Computed values

Cs₂GeCl₄ (Pnma, orthorhombic)
functional: r2SCAN+rVV10
net moment: 0.00 μB per atom